Simulation summary

zirconium silicon selenide (ZrSiSe) (Pnma), (101) slab by r²SCAN (remark: on (101), with the saddle 0.11 eV below the gas) → barrier to splitting gaseous H2 in r2SCAN 0 eV
BaB4C2N2 (Cmce) by HSE06 → computed band gap 0.90 eV
BiGaSn2O8 (Immm) by HSE06 → computed band gap 1.50 eV
Zr15MoO6N18(10-11) (R3) by r²SCAN → surface energy 1.56 J/m2